Calculated properties

## reaction SiN(C(CH3)(NCH(CH3)2))(CH(CH3)2)* → iPr-amd* + Si* on Co/Si-terminated CoSi(100), iPr-amd: N,N'-diisopropylacetamidinate
harmonic transition-state theory on optB88-vdW//rev-vdW-DF2 results
remark: the same calculation in rev-vdW-DF2 missed its lab check on barriers; no saddle, as the path falls straight to the products
log10 of the forward rate constant in s⁻¹ (200 °C): 11.0
log10 of the forward rate constant in s⁻¹ (300 °C): 11.1
log10 of the forward rate constant in s⁻¹ (400 °C): 11.3
log10 of the backward rate constant in s⁻¹ (300 °C, per site at unit coverages): 6.5

## gas-phase reaction BH2N(CH3)2 → CH3NCH2 + BH3
rev-vdW-DF2//PBE0-D3(BJ) results
remark: not checked against measurements
reaction enthalpy at 298 K: 257.8 kJ/mol

## wurtzite-type GaN with indium substituted on 8.33% of the cation sites, (0001) thin film under +1% biaxial strain, one quasirandom Ga₄₄In₄N₄₈ supercell
HSE06 on r2SCAN+rVV10 geometries results
remark: this method missed its lab check
calculated band gap (counting any defect levels): 2.84 eV

## the reaction CH3CO* → CH3* + CO* on Ru(10-15)
RPBE//rev-vdW-DF2 results
activation barrier from the adsorbed reactant: 0.56 eV